Formula, Case, Method, Remark, Result
"Y,Sc-codoped m-Hf₀.₅Zr₀.₅O₂ (P21/c), 3.12% Y and 3.12% Sc per cation site, compensating V_O on 1.56% of O sites", "stress-free, one quasi-random Hf15Zr15YScO63 cell", r2SCAN meta-GGA, not checked against measurements, mean optical permittivity 4.64
a-In-Zn-O (cation ratio In:Zn = 2:1), "O atom (neighbours Zn at 2.01 Å (which has 4 O), In at 2.17 Å (6 O), In at 2.18 Å (5 O), In at 2.32 Å (6 O); 2.54 Å from the defect) at interstitial H (charge 0; as H on metal; nearest metals Zn at 1.7 Å, In at 2.3 Å, Zn at 2.4 Å, Zn at 2.6 Å and In at 3.2 Å)", HSE06 on r2SCAN geometries, a learned potential made the glass; the structure isn't a minimum in HSE06; this form is never the stable one in HSE06, isotropic ¹⁷O hyperfine coupling -23.9 MHz; principal ¹⁷O hyperfine value (smallest in size) -0.7 MHz; principal ¹⁷O hyperfine value (middle in size) -0.9 MHz; principal ¹⁷O hyperfine value (largest in size) -70.2 MHz
missing O atom near the interface of an Al₂O₃ film on Al₀.₂₅Ga₀.₇₅N(0001), "0.8 Å into the amorphous Al2O3 from interface 1, the Ga face, (0001), of Al0.25Ga0.75N against Al2O3, total charge 0, reaction: the O vacancy + H2 → 2 H on its cations", r2SCAN meta-GGA, "one path at one site in one model; an end point may not be fully relaxed; more than one step, with one saddle converged; not checked against measurements", forward barrier 0.60 eV
a Si dangling bond (backed by two Si and one O) near the interface of SiO2 on Si(001), "1.2 Å into the Si from interface 1, total charge 0, reaction: Si-H → H in one of that atom's back bonds", r2SCAN meta-GGA, one path at one site in one model; only H's modes are counted; the same calculation in HSE06 missed its lab check, zero-point correction to the forward barrier (with hydrogen) -0.058 eV; zero-point correction to the forward barrier (with deuterium) -0.041 eV; zero-point correction to the reverse barrier (with hydrogen) -0.039 eV; zero-point correction to the reverse barrier (with deuterium) -0.028 eV; zero-point correction to the reaction energy (with hydrogen) -0.019 eV; zero-point correction to the reaction energy (with deuterium) -0.013 eV
gaseous MoMeF3, name: trifluoro(methyl)molybdenum, ωB97M-V//ωB97X-D3(BJ), not checked against measurements, vertical ionization energy 9.21 eV; adiabatic ionization energy 8.81 eV; vertical electron affinity 0.35 eV; adiabatic electron affinity 1.35 eV; anion vertical detachment energy 2.39 eV
zincblende BAs, "ruthenium-on-boron substitution, charge +1, no free-carrier scattering, 1e20 defects/cm³, 300 K, relaxation-time approximation", r2SCAN + T-matrix and Boltzmann transport, this method missed its lab check on dopants that give free carriers, phonon frequency (below which 50% of the heat is carried) 4.4 THz; phonon mean free path (below which 50% of the heat is carried) 200 nm
"single Al atom on free-standing graphene with a V_C monovacancy, 2% biaxial tensile strain", at the transition state for passing through, r2SCAN+rVV10, -, distance from the sheet's mid-plane 0.01 Å; Bader charge of Al 2.37 e; Hirshfeld moment of Al 0.08 μB; net spin moment 1 μB; shortest Al-C distance 1.75 Å; deformation energy of the sheet 1.19 eV
bare (110) face of NiAl, "F atom (in F3S; bonded to S; one of 3 alike) of reacted SF6 (split into F3S (on Ni) and 3 × F (on Al)), coverage 1.08 per nm²", r2SCAN on r2SCAN+rVV10 geometries, other products may be lower, "Bader charge of F (ground state) -0.66 e; Bader charge of F (with the core hole, counting its charge) 0.00 e; adsorbate's gain of Bader electrons with the core hole (which overstates the charge transfer) 0.86; range of the initial-state F 1s shifts over the like atoms (highest less lowest) 0.20 eV"
a free-standing (100) film of 6 cation layers cut from antipolar orthorhombic (Pbca) HfO2, "indexed on a 10.0 × 5.2 × 5.0 Å cell, bare", r2SCAN+rVV10, not checked against measurements, "spacing between cation layers 1 and 2 (counted from the surface, mean of both faces) 2.248 Å; spacing between cation layers 2 and 3 (counted from the surface, mean of both faces) 2.693 Å; spacing between cation layers 3 and 4 (counted from the surface, mean of both faces) 2.297 Å"
vacant O site in amorphous In–Ga–Zn oxide (In:Ga:Zn = 5:1:3), mean over samples, HSE06 + transition-state theory with r2SCAN prefactors, a learned potential made the glass; not checked against measurements, "activation energy of the defect's diffusivity (charge +2, 100 to 400 °C) 1.40 eV"
a-SiO₂ with 4.1 surface OH sites per nm², "band of the antisymmetric C-H stretch of CH3 bonded to O (4 modes per cell) at the reacting site after the step O-H* + SiPh(OMe)3 → O-SiPh(OMe)2* + MeOH, 1.5 nm² cell", r2SCAN+rVV10, "one small patch, and a learned potential made the glass; the product may have lower forms", mean length of the stretching bonds 1.092 Å; Cartesian force constant between the bond's two atoms (along the bond) 30.1 eV/Å²
amorphous InGaZnO₄ (a-InGaZnO₄), "Ga atom (neighbours O at 1.83, 1.86, 1.87, 2.04 and 2.06 Å; nearest metal Ga at 2.82 Å), defect-free, quenched sample 3", r2SCAN ΔSCF, not checked against measurements; a learned potential made the glass, core-level Ga 2p binding-energy shift (relative to its element's mean in the defect-free film) -0.24 eV